(10-10)-oriented cesium dichloroiodide surface (No. 166), 7.2 Å film
functional: GGA-PBEsol
E_surf: 0.1 J m⁻²

beta-ZrSi (Cmcm), (010) surface, 10.0 Å film
functional: GGA-PBE
E_surf: 2.0 J m⁻²

Ta2TiC3 (P-3m1), (10-10) surface, 8.1 Å film
functional: GGA-PBE
remark: doubtful: it includes the strain energy of another functional's geometry
E_surf: 3.7 J m⁻²

low cristobalite (silica), (1 0 0) face, 7.6 Å film
functional: GGA-PBEsol
E_surf: 0.5 J m⁻²
measured: SiO2 (amorphous): mean surface energy = 0.259 J/m² (296 K, surface in air, HF solution calorimetry)

(1 0 0)-oriented diplatinum silicide surface (No. 139), 5.9 Å film
functional: GGA-PBE
remark: doubtful: it includes the strain energy of another functional's geometry
E_surf: 1.6 J m⁻²

(1 1 1)-oriented Ca₂OsH₆ surface (No. 225), 4.1 Å film
functional: r²SCAN
remark: doubtful: it includes the strain energy of another functional's geometry
E_surf: 0.6 J m⁻²

(0001)-oriented trigonal tellurium surface (No. 152), 11.9 Å film
functional: GGA-PBE
E_surf: 0.3 J m⁻²

NbP (I41md), (110) surface, 10.6 Å film
functional: GGA-PBE
E_surf: 2.2 J m⁻²

(1 1 0)-oriented molybdenum mononitride surface (No. 139), 6.0 Å film
functional: LDA
E_surf: 2.3 J m⁻²

(0 0 1)-oriented Hf₂TiC₃ surface (No. 71), 19.1 Å film
functional: GGA-PBE
remark: doubtful: it includes the strain energy of another functional's geometry
E_surf: 3.5 J m⁻²

(1 0 0)-oriented AuCuIn₄ surface (No. 97), 6.8 Å film
functional: PET-MAD-S 1.6 (machine-learned potential)
E_surf: 0.6 J m⁻²

(1 1 0)-oriented rock-salt lithium chloride surface, 16.1 Å film
functional: rSCAN
remark: doubtful: it includes the strain energy of another functional's geometry
E_surf: 0.4 J m⁻²

L10 NiPt (P4/mmm), (110) surface, 11.5 Å film
functional: LDA
remark: doubtful: it includes the strain energy of another functional's geometry
E_surf: 2.8 J m⁻²

(11-20)-oriented lanthanum cobaltite surface (No. 167), 5.4 Å film
functional: PET-MAD-S 1.6 (machine-learned potential)
E_surf: 1.4 J m⁻²

(0 0 1)-oriented Sr₂CuO₄ surface (No. 139), 12.1 Å film
functional: GGA-PBE
remark: doubtful: it includes the strain energy of another functional's geometry
E_surf: 0.4 J m⁻²

(0 1 0)-oriented CrTiHfN₃ surface (No. 44), 4.3 Å film
functional: optB88-vdW
remark: doubtful: it includes the strain energy of another functional's geometry
E_surf: 1.5 J m⁻²

(11-20)-oriented ScInN₂ surface (No. 156), 5.3 Å film
functional: LDA
E_surf: 1.8 J m⁻²

(11-20)-oriented Au₂InSnSb₂ surface (No. 160), 9.7 Å film
functional: GGA-PBE
E_surf: 0.4 J m⁻²

Ba2CuO3 (Immm), (001) surface, 6.5 Å film
functional: PBE+D3(BJ)
remark: doubtful: it includes the strain energy of another functional's geometry
E_surf: 0.6 J m⁻²

KFe2As2 (I4/mmm), (101) surface, 7.2 Å film
functional: GGA-PBE
E_surf: 0.8 J m⁻²

(11-20)-oriented Al₂PAs surface (No. 160), 7.9 Å film
functional: PET-OMAD-S+D3(BJ) (machine-learned potential)
E_surf: 1.1 J m⁻²

MnP-type MoAs (Pnma), (001) surface, 9.6 Å film
functional: PET-OMat-S (machine-learned potential)
E_surf: 1.7 J m⁻²

(1 1 0)-oriented Pt2Mo-type MoNi₂ surface, 10.5 Å film
functional: GGA-PBE
remark: doubtful: it includes the strain energy of another functional's geometry
E_surf: 2.2 J m⁻²

(11-20)-oriented InAlO₃ surface (No. 160), 6.5 Å film
functional: r²SCAN
E_surf: 1.4 J m⁻²

(1 1 0)-oriented Li₉Al₄ surface (No. 2), 8.7 Å film
functional: GGA-PBE
E_surf: 0.9 J m⁻²

(0001)-oriented C40 tantalum disilicide surface, 4.4 Å film
functional: SevenNet-0 (machine-learned potential)
E_surf: 1.7 J m⁻²

wurtzite GaP (P63mc), (10-10) surface, 10.1 Å film
functional: PET-OMAD-S (machine-learned potential)
E_surf: 0.8 J m⁻²
measured: GaP (F-43m): surface energy = 0.94 J/m² ((110) face, fracture energy, fracture experiments)

(0 0 1)-oriented Ta₂VC₃ surface (No. 71), 4.7 Å film
functional: GGA-PBE
E_surf: 3.6 J m⁻²

(11-20)-oriented TiWN surface (No. 156), 7.5 Å film
functional: LDA
remark: doubtful: it includes the strain energy of another functional's geometry
E_surf: 3.3 J m⁻²

MgCd2O3 (P3m1), (11-20) surface, 8.7 Å film
functional: r²SCAN
E_surf: 1.0 J m⁻²

(11-20)-oriented Cu₃Zn surface (No. 166), 7.6 Å film
functional: LDA
E_surf: 1.8 J m⁻²

(1 1 0)-oriented CoNiAl₂ surface (No. 123), 6.0 Å film
functional: GGA-PBEsol
E_surf: 2.1 J m⁻²